DFT results

- a single Ru adatom on W(110) under 1.5% of biaxial compression: r2SCAN+rVV10 (remark: this method missed its lab check on metal adatoms) atomic adsorption energy with respect to the isolated atom (negative means binding) -6.665 eV
- isolated Co_ad on pseudomorphic Co_2ML/Cu(100): r2SCAN+rVV10 (remark: this method missed its lab check on metal adatoms; the added element's arrangement is assumed) atomic adsorption energy with respect to the isolated atom (negative means binding) -4.001 eV
- isolated Mo adatom on one Co layer pseudomorphic with Ru(0001): DFT (PBEsol) (remark: the same calculation in r2SCAN+rVV10 missed its lab check on metal adatoms; the adatom is metastable, as it's lower once it enters or rearranges the surface; it's partly embedded in the top layer; the added element's arrangement is assumed) atomic adsorption energy with respect to the isolated atom (negative means binding) -6.004 eV
- single tungsten adatom on Ta(110) whose surface layer is a quarter Si: DFT (PBEsol) (remark: the same calculation in r2SCAN+rVV10 missed its lab check on metal adatoms; the adatom is metastable, as it's lower once it enters or rearranges the surface; the added element's arrangement is assumed) atomic adsorption energy with respect to the isolated atom (negative means binding) -7.649 eV
- a single Ir adatom on Ir(111) with a quarter monolayer of N: r2SCAN+rVV10 (remark: this method missed its lab check on metal adatoms; the added element's arrangement is assumed) atomic adsorption energy with respect to the isolated atom (negative means binding) -5.961 eV
- single ruthenium adatom on Mo(110) whose surface layer is a quarter Sb: DFT (PBEsol) (remark: the same calculation in r2SCAN+rVV10 missed its lab check on metal adatoms; the adatom is partly embedded, or the surface buckles under it; the added element's arrangement is assumed) atomic adsorption energy with respect to the isolated atom (negative means binding) -6.175 eV